{"compound": "fluorite-type Al2Cu", "space_group": "Fm-3m", "system": "(111) surface, 13.2 Å film", "method": "DFT (LDA)", "calculated bandgap [eV]": 0.00, "measured": "bulk Al2Cu (Al2Cu type, I4/mcm): band gap 0 eV (a metal, no gap)"}
{"compound": "SnGe7C4", "space_group": "P3m1", "system": "P_{C} center (site 3 of 4), x_P = 25%", "method": "DFT-PBEsol", "D(E) averaged from about 0.4 eV below to about 0.4 eV above E_F [states/eV per atom]": 0.276}
{"compound": "Al3Pb", "space_group": "Pm-3m", "method": "LAK", "B_0 [GPa]": 54}
{"compound": "MoSeTe", "space_group": "P63mc", "system": "sheet, 1 layer", "method": "PBE+D3(BJ)", "average nearest-neighbor distance ⟨d_NN⟩ [Å]": 2.600, "thickness between the outermost atoms [Å]": 3.498, "lattice parameter a [Å]": 3.393}
{"compound": "ZnO", "space_group": "P42/mnm", "system": "under +3% of biaxial strain in the (001) plane", "method": "r2SCAN+rVV10", "calculated maximum bandgap in the neighbourhood of the Fermi energy [eV]": 0.992, "calculated occupied-unoccupied gap [eV]": 0.992, "measured": "unstrained ZnO (adamantine, P63mc): band gap 3.3 eV (300 K)"}
{"compound": "Cd4Mg2S5Te", "space_group": "P3m1", "system": "neutral v_{Te} center, 48-atom cell, μ_i = μ_i(pure element)", "method": "DFT-PBE", "formation energy E_f [eV]": 2.64}
{"compound": "HgZnSeTe", "space_group": "P3m1", "method": "DFT-HSE06", "calculated bandgap [eV]": 0.20}
{"compound": "hafnium titanate", "space_group": "C2/m", "system": "neutral v_{Hf} center, periodic cell with 36 atoms", "method": "DFT-PBE", "remark": "doubtful: the moment doesn't fit the electron count, so bands are partly filled on this k-mesh", "net magnetic moment of the simulation cell (spin only) [Bohr magnetons]": 2.296, "highest spin magnetic moment among all atomic sites [Bohr magnetons]": 0.854}
{"compound": "YSc2In2N5", "space_group": "Imm2", "system": "(010) surface, 9.2 Å film", "method": "DFT-r2SCAN", "surface energy σ [J/m2]": 1.05}
{"compound": "cadmium germanium nitride", "system": "slab cut parallel to the (11-20) plane, about 8 Å thick, orientation given in the ordered crystal's axes, with mercury in place of the outermost cadmium", "method": "DFT-PBEsol", "E_vac − E_VBM [eV]": 5.43}
{"compound": "LiCuIn2F8", "space_group": "C2/m", "method": "MS2", "calculated bandgap [eV]": 0.00}
{"compound": "ZrWCS", "space_group": "P-6m2", "system": "Br_{S} center (next to 6 Zr), substitution level 1/8", "method": "DFT-PBEsol", "lattice parameter a [Å]": 3.306, "unit cell dimension c [Å]": 11.77, "mean dopant–neighbour distance over the 6 closest atoms [Å]": 2.761, "relative change in volume per atom [%]": 1.149}
{"compound": "YScInN3", "system": "slab cut parallel to the (010) plane, slab thickness of about 7 Å, surface indexed in the ordered cell", "method": "DFT-PBEsol", "E_vac − E_VBM [eV]": 3.98}
{"compound": "In3Ga2Sb5", "space_group": "C2", "system": "(100) surface, 15.1 Å film", "method": "DFT-PBE", "E_vac − E_VBM [eV]": 4.72}
{"compound": "ZrTi2S6", "space_group": "P-3m1", "method": "DFT-HSE06", "calculated maximum bandgap in the neighbourhood of the Fermi energy [eV]": 0.821, "calculated occupied-unoccupied gap [eV]": 0.821}
{"compound": "SnSi4C5", "space_group": "P3m1", "system": "In_{Sn} center, substitution level 1/4", "method": "DFT-r2SCAN", "remark": "doubtful", "substitution energy [eV]": 0.59}
{"compound": "GaAl5P6", "space_group": "P1", "system": "neutral O_{i} center, 48-atom cell, μ_i = μ_i(pure element)", "method": "DFT-PBEsol", "formation energy E_f [eV]": -1.86}
{"compound": "Cd3SSe2", "space_group": "Cm", "system": "neutral v_{Se} center (site 3 of 4), periodic cell with 36 atoms", "method": "DFT-HSE06", "calculated maximum bandgap in the neighbourhood of the Fermi energy [eV]": 2.276, "calculated occupied-unoccupied gap [eV]": 2.276}
{"compound": "HfSiO4", "space_group": "Cmmm", "system": "Sc substituting for Hf, 1 in 4", "method": "PET-OMAD-S (machine-learned potential)", "substitution energy [eV]": 1.96}
{"compound": "HfZrS4", "space_group": "P-3m1", "system": "neutral v_{S} center (next to 3 Hf), periodic cell with 24 atoms", "method": "SCAN", "remark": "doubtful: the moment doesn't fit the electron count, so bands are partly filled on this k-mesh", "net magnetic moment of the simulation cell (spin only) [Bohr magnetons]": 1.444, "highest spin magnetic moment among all atomic sites [Bohr magnetons]": 0.216}
{"compound": "wurtzite boron nitride", "system": "(11-20) slab, 12.7 Å thick film", "method": "revPBE", "CBM depth below vacuum [eV]": 2.49, "measured": "BN (cubic, F-43m): electron affinity -0.3 eV"}
{"compound": "InGaNSb", "space_group": "R3m", "method": "PET-MAD-S 1.6 (machine-learned potential)", "modulus of rigidity (Hill average) [GPa]": 26.21, "Hill-averaged Young's modulus [GPa]": 69.84, "elastic constant C11 [GPa]": 108.5, "elastic constant C12 [GPa]": 46.26, "elastic constant C13 [GPa]": 45.27, "elastic constant C33 [GPa]": 137.0}
{"compound": "RbAuO", "space_group": "I4/mmm", "system": "F_{O} center, x_F = 25%", "method": "RPBE+D3", "net magnetic moment of the simulation cell (spin only) [Bohr magnetons]": 1, "highest spin magnetic moment among all atomic sites [Bohr magnetons]": 0.181}
{"compound": "Cs2GeCS", "space_group": "P-6m2", "method": "DFT-PBEsol", "remark": "doubtful", "D(E) averaged from about 0.2 eV below to about 0.2 eV above E_F [states/eV per atom]": 0.594}
{"compound": "Bi3Sb3Se5S4", "system": "atomically thin sheet", "method": "DFT-PBE", "conduction-band effective mass [m₀]": 0.14}
{"compound": "nickel", "system": "(311) slab, 9.5 Å thick film", "method": "DFT-PBE", "magnetization M [Bohr magnetons per atom]": 0.66}
{"compound": "W2Ti2C3Si", "space_group": "P-3m1", "system": "Nb substituting for W (6-fold site), 25% Nb", "method": "WC", "D(E) averaged from about 0.4 eV below to about 0.4 eV above E_F [states/eV per atom]": 0.376}
{"compound": "NbSnS4", "space_group": "P2/m", "system": "sheet, 2 layers", "method": "PBE+D3(BJ)", "average nearest-neighbor distance ⟨d_NN⟩ [Å]": 2.472, "thickness between the outermost atoms [Å]": 8.617, "average layer-to-layer distance [Å]": 5.652}
{"compound": "zincblende aluminum phosphide", "space_group": "F-43m", "method": "DFT-PBE", "mean high-frequency relative permittivity": 8.142, "static refractive index n(0) averaged over directions": 2.853, "Δn (n_e − n_o)": 0.000, "measured": "electronic permittivity 7.6 (cubic), refractive index 3.03 (near band-gap wavelength)"}
{"compound": "sodium bismuth sulfide", "space_group": "R-3m", "system": "neutral Na_{Bi} center, periodic cell with 28 atoms", "method": "DFT-PBEsol", "mean radial shift ⟨Δr⟩ of the defect's first neighbours (negative if inward) [Å]": 0.081, "max. displacement of host atoms [Å]": 0.113}
{"compound": "InGaP2", "space_group": "P3m1", "system": "(11-20) surface, 8.0 Å film", "method": "LAK", "E_vac − E_VBM [eV]": 5.78}
{"compound": "zincblende SiGe", "method": "DFT-PBE", "calculated bandgap [eV]": 0.61, "measured": "Si0.5Ge0.5 (alloy, amorphous): optical gap 1.45 eV (film, hydrogenated a-Si,Ge:H, about 50 at.% Ge, glow discharge, Tauc plot)"}